First-principles data

Crystal; System; Method; Remark; Result
clean TiN(100); "reaction RuCpEt(CO)2 → Ru(C5H5)(CO)2* + Et* (RuCpEt(CO)2 = dicarbonyl(cyclopentadienyl)(ethyl)ruthenium) at a full inhibitor layer of acetylacetone (enol) (bound by Hacac → C5H7O2* + ½ H2; 3.4 per nm²), cell footprint 1.78 nm², gas pressure set to 10 Pa"; transition-state theory on rev-vdW-DF2//r2SCAN+rVV10; "not checked against measurements; from a constrained structure, not a true saddle; its electronic state is in doubt; the final products' energy is unknown; with estimated vibrations"; "log10 of the net rate per site in s⁻¹ at 150 °C, ignoring competing reactions -56.7; log10 of the net rate per site in s⁻¹ at 250 °C, ignoring competing reactions -45.9; log10 of the net rate per site in s⁻¹ at 350 °C, ignoring competing reactions -38.6"
bare Mo(110); "reaction [C3H4F3S]* + MoCl5 → Cl* + [C3H4F3S]MoCl4 at a full inhibitor layer of CF3C2H4SH (bound by CF3C2H4SH → C3H4SF3* + ½ H2; 5.9 per nm²), 1.54 nm² cell, gas at 10 Pa"; transition-state theory on optB88-vdW//r2SCAN+rVV10; "not checked against measurements; a structure isn't fully relaxed; from a constrained structure, not a true saddle; the final products' energy is unknown; the top may be a constrained point on the way into the layer; with estimated vibrations"; "log10 of the net rate per site in s⁻¹ at 250 °C, ignoring competing reactions -49.5; log10 of the net rate per site in s⁻¹ at 400 °C, ignoring competing reactions -38.7; log10 of the net rate per site in s⁻¹ at 550 °C, ignoring competing reactions -31.7"
bare TaN(100) (cubic, distorted); "reaction [C2H5O]* + Hf(NMe2)4 → NMe2* + [C2H5O]Hf(NMe2)3 (Hf(NMe2)4 = tetrakis(dimethylamido)hafnium) at a full inhibitor layer of ethanol (bound by EtOH → C2H5O* + ½ H2; 7.8 per nm²), less one molecule per cell,, cell footprint 1.54 nm², gas pressure set to 10 Pa"; transition-state theory on r2SCAN+rVV10; "not checked against measurements; a structure isn't fully relaxed; from a constrained structure, not a true saddle; its electronic state is in doubt; the final products' energy is unknown; the ideal slab's distortion is peculiar to this cell; with estimated vibrations"; "log10 of the net rate per site in s⁻¹ at 150 °C, ignoring competing reactions -57.9; log10 of the net rate per site in s⁻¹ at 250 °C, ignoring competing reactions -48.5; log10 of the net rate per site in s⁻¹ at 350 °C, ignoring competing reactions -42.1"
clean ruthenium (10-10) surface; "reaction Ru(EtCp)2 → C14H17Ru* + H* (by C-H scission; Ru(EtCp)2 = bis(ethylcyclopentadienyl)ruthenium) at a full inhibitor layer of aniline (bound by aniline → C6H6N* + ½ H2; 3.3 per nm²), cell footprint 0.92 nm², gas pressure set to 10 Pa"; transition-state theory on r2SCAN+rVV10; "not checked against measurements; assumes that the H is carried off; crowded by its periodic images; r2SCAN+rVV10's magnetism here may be an artefact; the inhibitors move aside, over an unknown barrier; with estimated vibrations"; "log10 of the net rate per site in s⁻¹ at 150 °C, ignoring competing reactions -13.6; log10 of the net rate per site in s⁻¹ at 250 °C, ignoring competing reactions -11.2; log10 of the net rate per site in s⁻¹ at 350 °C, ignoring competing reactions -9.5"
amorphous HfO2 surface bearing 6.7 OH groups per nm²; "reaction [CHO2]* + Hf(NMe2)4 → NMe2* + [CHO2]Hf(NMe2)3* (Hf(NMe2)4 = tetrakis(dimethylamido)hafnium) at a full inhibitor layer of HCOOH (bound by HCOOH + OH* → CHO2* + H2O; 6.7 per nm²), less one molecule per cell,, cell footprint 1.19 nm², gas pressure set to 10 Pa"; transition-state theory on ωB97M-V//r2SCAN+rVV10; "not checked against measurements; from a constrained structure, not a true saddle; one patch of a glass that a learned potential made; the product can fall back, so it assumes a further step that takes 1 s; with estimated vibrations"; "log10 of the net rate per site in s⁻¹ at 250 °C, ignoring competing reactions -4.8; log10 of the net rate per site in s⁻¹ at 350 °C, ignoring competing reactions -7.4"
clean copper (111) surface; "reaction [C6H6N]* + Ir(MeCp)(chd) → MeCp* + [C6H6N]Ir(chd) (Ir(MeCp)(chd) = (1,3-cyclohexadiene)(methylcyclopentadienyl)iridium) at a full inhibitor layer of aniline (bound by aniline → C6H6N* + ½ H2; 5.4 per nm²), less one molecule per cell,, cell footprint 1.48 nm², gas pressure set to 10 Pa"; transition-state theory on optB88-vdW//r2SCAN+rVV10; "not checked against measurements; an inhibitor lifts off the surface, over an unknown barrier; from a constrained structure, not a true saddle; includes a rearrangement of the surface; the products lie above the transition state; the top may be a constrained point on the way into the layer; with estimated vibrations"; "log10 of the net rate per site in s⁻¹ at 150 °C, ignoring competing reactions -22.3; log10 of the net rate per site in s⁻¹ at 250 °C, ignoring competing reactions -18.8; log10 of the net rate per site in s⁻¹ at 350 °C, ignoring competing reactions -15.3"
amorphous SiO2 surface bearing 4.1 OH groups per nm²; "reaction Ru(PhEt)(Et-chd) → Ru(PhEt)* + Et-chd (Ru(PhEt)(Et-chd) = (1-ethyl-1,4-cyclohexadiene)(ethylbenzene)ruthenium) at a full inhibitor layer of (dimethylamino)trimethylsilane (bound by SiMe3(NMe2) + H* → SiC3H9* + C2H7N; 2.8 per nm²), cell footprint 1.45 nm², gas pressure set to 10 Pa"; transition-state theory on r2SCAN+rVV10; "not checked against measurements; a higher saddle may lie on the way; crowded by its periodic images; from a constrained structure, not a true saddle; one patch of a glass that a learned potential made; other bonds change too; the constraint may raise the top; the slab has a lower form; the true top may be higher; with estimated vibrations"; "log10 of the net rate per site in s⁻¹ at 150 °C, ignoring competing reactions -41.7; log10 of the net rate per site in s⁻¹ at 250 °C, ignoring competing reactions -34.1; log10 of the net rate per site in s⁻¹ at 350 °C, ignoring competing reactions -29.0"
clean a-Al2O3 surface; "reaction HfCl4 → HfCl3* + Cl* at a full inhibitor layer of aniline (bound by aniline → C6H6N* + H*; 2.7 per nm²), cell footprint 1.11 nm², gas pressure set to 10 Pa"; transition-state theory on r2SCAN+rVV10; "not checked against measurements; one patch of a glass that a learned potential made; other bonds change too; the product can fall back, so it assumes a further step that takes 1 s; with estimated vibrations"; "log10 of the net rate per site in s⁻¹ at 150 °C, ignoring competing reactions -11.2; log10 of the net rate per site in s⁻¹ at 250 °C, ignoring competing reactions -11.5; log10 of the net rate per site in s⁻¹ at 350 °C, ignoring competing reactions -11.9"
clean tungsten (110) surface; "reaction [C3H4F3S]* + HfCl4 → Cl* + [C3H4F3S]HfCl3 at a full inhibitor layer of CF3C2H4SH (bound by CF3C2H4SH → C3H4SF3* + ½ H2; 6.1 per nm²), less one molecule per cell,, cell footprint 1.48 nm², gas pressure set to 10 Pa"; transition-state theory on rev-vdW-DF2//r2SCAN+rVV10; "not checked against measurements; from a constrained structure, not a true saddle; the reference layer relaxed to a lower form; the top may be a constrained point on the way into the layer; with estimated vibrations"; "log10 of the net rate per site in s⁻¹ at 150 °C, ignoring competing reactions -21.8; log10 of the net rate per site in s⁻¹ at 250 °C, ignoring competing reactions -17.9; log10 of the net rate per site in s⁻¹ at 350 °C, ignoring competing reactions -15.1"
wurtzite-type CoO(0001) surface with a bridging OH coverage of 5.7 nm⁻² (model of the native oxide of Co); "reaction O-H* + Ru(EtCp)2 → O-Ru(EtCp)* + EtCpH (Ru(EtCp)2 = bis(ethylcyclopentadienyl)ruthenium) at a full inhibitor layer of 3-hexyne (bound by hexyne + H* → C6H11*; 2.8 per nm²), less one molecule per cell,, cell footprint 1.40 nm², gas pressure set to 10 Pa"; transition-state theory on optB88-vdW//r2SCAN+rVV10; "not checked against measurements; this method nearly closes the oxide's gap; with estimated vibrations"; "log10 of the net rate per site in s⁻¹ at 150 °C, ignoring competing reactions -17.9; log10 of the net rate per site in s⁻¹ at 250 °C, ignoring competing reactions -14.7; log10 of the net rate per site in s⁻¹ at 350 °C, ignoring competing reactions -12.5"
Cu2O(100) with 5.6 bridging OH per nm² (a model of copper's native oxide), carrying the product of Ru(cymene)(chd) → C16H21Ru* + H* (by C-H scission, and then H2O leaves to the gas, taking the surface's OH with it); reaction Ru(cymene)(C6H7)* + H2 → RuH(C6H7)(cymene·H)*, 1.43 nm² cell, gas at 10 Pa; transition-state theory on optB88-vdW//r2SCAN+rVV10; "not checked against measurements; a lower path may exist; the precursor's own reaction is doubtful; the product can fall back, so it assumes a further step that takes 1 s; with estimated vibrations"; "log10 of the net rate per site in s⁻¹ at 150 °C, ignoring competing reactions -22.2; log10 of the net rate per site in s⁻¹ at 250 °C, ignoring competing reactions -19.9; log10 of the net rate per site in s⁻¹ at 350 °C, ignoring competing reactions -18.4; log10 of the net rate per site in s⁻¹ at 450 °C, ignoring competing reactions -17.2"
OH-functionalized 4H-SiC(0001) with one group on each top-layer Si atom; reaction O-H* + Ru(dmbd)(CO)3 → O-Ru(CO)3(dmbd·H)* (Ru(dmbd)(CO)3 = tricarbonyl(2,3-dimethylbutadiene)ruthenium), cell footprint 0.98 nm², gas pressure set to 10 Pa; transition-state theory on r2SCAN+rVV10; "this method missed its lab check on sticking probabilities; on the hexagonally stacked one of this polytype's two terraces; the product can fall back, so it assumes a further step that takes 1 s; with estimated vibrations"; "log10 of the net rate per site in s⁻¹ at 150 °C, ignoring competing reactions -25.8; log10 of the net rate per site in s⁻¹ at 250 °C, ignoring competing reactions -24.0; log10 of the net rate per site in s⁻¹ at 350 °C, ignoring competing reactions -22.7; log10 of the net rate per site in s⁻¹ at 450 °C, ignoring competing reactions -21.8"
bare CoSi2(111), ending in a Si-Co-Si trilayer; "reaction [C6H6N]* + MoCl5 → Cl* + [C6H6N]MoCl4 at a full inhibitor layer of aniline (bound by aniline → C6H6N* + H*; 3.6 per nm²), 1.10 nm² cell, gas at 10 Pa"; transition-state theory on rev-vdW-DF2//r2SCAN+rVV10; "not checked against measurements; an unconfirmed saddle; the adsorbed precursor is ionized, so this holds only at about one per cell; with estimated vibrations"; "log10 of the net rate per site in s⁻¹ at 250 °C, ignoring competing reactions -10.8; log10 of the net rate per site in s⁻¹ at 400 °C, ignoring competing reactions -8.8; log10 of the net rate per site in s⁻¹ at 550 °C, ignoring competing reactions -7.5"
Si(100)-(2×1), with one H on each dimer atom, carrying the product of Si-H* + Ru(C6H6)(chd) → Si-Ru(C6H6)(chd·H)*; reaction Ru(C6H6)(chd·H)* + H2 → RuH(C6H6)* + chd·H2, cell footprint 1.18 nm², gas pressure set to 10 Pa; transition-state theory on r2SCAN+rVV10; "not checked against measurements; a higher saddle may lie on the way; a lower path may exist; the saddle covers only part of the step"; "log10 of the net rate per site in s⁻¹ at 150 °C, ignoring competing reactions -7.2; log10 of the net rate per site in s⁻¹ at 250 °C, ignoring competing reactions -5.1; log10 of the net rate per site in s⁻¹ at 350 °C, ignoring competing reactions -3.6; log10 of the net rate per site in s⁻¹ at 450 °C, ignoring competing reactions -2.5"
amorphous Si3N4 surface with 4.3 NH2 nm⁻² and 4.3 NH nm⁻²; "reaction N-H* + Ru(EtCp)2 → N-Ru(EtCp)* + EtCpH (Ru(EtCp)2 = bis(ethylcyclopentadienyl)ruthenium) at a full inhibitor layer of octylphosphonic acid (bound by OctPO3H2 + NH2* → PC8H18O3* + NH3; 4.3 per nm²), less one molecule per cell,, cell footprint 1.16 nm², gas pressure set to 10 Pa"; transition-state theory on r2SCAN+rVV10; "not checked against measurements; from a constrained structure, not a true saddle; its edge-sharing tetrahedra may be unusually reactive; one patch of a glass that a learned potential made; the final products' energy is unknown; the reference layer relaxed to a lower form; the slab has a lower form; with estimated vibrations"; "log10 of the net rate per site in s⁻¹ at 150 °C, ignoring competing reactions -75.1; log10 of the net rate per site in s⁻¹ at 250 °C, ignoring competing reactions -61.0; log10 of the net rate per site in s⁻¹ at 350 °C, ignoring competing reactions -51.4"
amorphous MoO3 slab with a surface OH density of 4.1 per nm², modeling the native oxide on molybdenum; "reaction Ru(EtCp)2 → C14H17Ru* + H* (by C-H scission; Ru(EtCp)2 = bis(ethylcyclopentadienyl)ruthenium) at a full inhibitor layer of (dimethylamino)trimethylsilane (bound by SiMe3(NMe2) + H* → SiC3H9* + C2H7N; 2.7 per nm²), less one molecule per cell,, cell footprint 1.46 nm², gas pressure set to 10 Pa"; transition-state theory on optB88-vdW//r2SCAN+rVV10; "not checked against measurements; a lower path may exist; a surface atom is drawn up, over an unknown barrier; from a constrained structure, not a true saddle; one patch of a glass that a learned potential made; the product can fall back, so it assumes a further step that takes 1 s; with estimated vibrations"; "log10 of the net rate per site in s⁻¹ at 150 °C, ignoring competing reactions -12.9; log10 of the net rate per site in s⁻¹ at 250 °C, ignoring competing reactions -11.0; log10 of the net rate per site in s⁻¹ at 350 °C, ignoring competing reactions -11.4"
bare Co(0001); "reaction CoCp(CO)2 → Co(CO)2* + C5H5* (CoCp(CO)2 = dicarbonyl(cyclopentadienyl)cobalt) at a full inhibitor layer of acetylacetone (enol) (bound by Hacac → C5H7O2* + ½ H2; 2.7 per nm²), less one molecule per cell,, 1.47 nm² cell, gas at 10 Pa"; transition-state theory on rev-vdW-DF2//r2SCAN+rVV10; "not checked against measurements; from a constrained structure, not a true saddle; other bonds change too; the product can fall back, so it assumes a further step that takes 1 s; with estimated vibrations"; "log10 of the net rate per site in s⁻¹ at 150 °C, ignoring competing reactions -9.9; log10 of the net rate per site in s⁻¹ at 250 °C, ignoring competing reactions -7.9; log10 of the net rate per site in s⁻¹ at 350 °C, ignoring competing reactions -6.6"
a-Si2N2O surface with 1.7 NH2 nm⁻², 3.4 OH nm⁻² and 3.4 NH nm⁻²; "reaction N-H* + Ru(EtCp)2 → N-Ru(EtCp)* + EtCpH (Ru(EtCp)2 = bis(ethylcyclopentadienyl)ruthenium) at a full inhibitor layer of (dimethylamino)trimethylsilane (bound by SiMe3(NMe2) + H* → SiC3H9* + C2H7N; 2.5 per nm²), less one molecule per cell,, cell footprint 1.18 nm², gas pressure set to 10 Pa"; transition-state theory on HSE06-D3(BJ)//r2SCAN+rVV10; "not checked against measurements; its edge-sharing tetrahedra may be unusually reactive; one patch of a glass that a learned potential made; the slab has a lower form; with estimated vibrations"; "log10 of the net rate per site in s⁻¹ at 150 °C, ignoring competing reactions -27.7; log10 of the net rate per site in s⁻¹ at 250 °C, ignoring competing reactions -22.7; log10 of the net rate per site in s⁻¹ at 350 °C, ignoring competing reactions -19.3"
H/Si0.5Ge0.5(100)-(2×1) (two H per dimer, one on each atom); reaction Si-H* + B2H6 → Si-B2H5* + H2, cell footprint 1.22 nm², gas pressure set to 10 Pa; transition-state theory on HSE06-D3(BJ)//r2SCAN+rVV10; "r2SCAN+rVV10 missed its lab check on sticking probabilities; an approximate top, which may be no true saddle; one random arrangement of the alloy; with estimated vibrations"; "log10 of the net rate per site in s⁻¹ at 150 °C, ignoring competing reactions -14.1; log10 of the net rate per site in s⁻¹ at 250 °C, ignoring competing reactions -11.0; log10 of the net rate per site in s⁻¹ at 350 °C, ignoring competing reactions -8.8; log10 of the net rate per site in s⁻¹ at 450 °C, ignoring competing reactions -7.3"
model ruthenium native oxide, disordered RuO2 on Ru(0001), OH density 3.8 per nm²; "reaction RuCp2 → C10H9Ru* + H* (by C-H scission; RuCp2 = bis(cyclopentadienyl)ruthenium), cell footprint 1.57 nm², gas pressure set to 10 Pa"; transition-state theory on optB88-vdW//r2SCAN+rVV10; "r2SCAN+rVV10 missed its lab check on sticking probabilities; a higher saddle may lie on the way; a lower path may exist; its electronic state is in doubt; one patch of a glass that a learned potential made; the product can fall back, so it assumes a further step that takes 1 s; with estimated vibrations"; "log10 of the net rate per site in s⁻¹ at 150 °C, ignoring competing reactions -10.7; log10 of the net rate per site in s⁻¹ at 250 °C, ignoring competing reactions -10.6; log10 of the net rate per site in s⁻¹ at 350 °C, ignoring competing reactions -11.2; log10 of the net rate per site in s⁻¹ at 450 °C, ignoring competing reactions -11.5"